First-principles data

When Na2LiClBr2 in P3m1 (-3% isotropic strain within the (0001) plane) is calculated with GGA-PBE, the a-axis lattice constant is 3.934 angstrom, the c lattice constant is 10.24 angstrom, the ρ is 3.002 g/cm³, the mean nearest-neighbour (NN) spacing is 2.800 angstrom, the shortest Cl–neighbor distance in the first coordination shell is 2.690 angstrom and the largest Cl–ligand distance in the first coordination shell is 2.820 angstrom.